First-principles data

Q: What does PBE+D3 give for ordered Cd0.5Hg0.5Se [P3m1, trigonal] (-1.5% (11-20) biaxial strain)?
A: The E_strain is 2.045 meV per atom and the mean in-plane stress (negative in compression) is -0.729 GPa.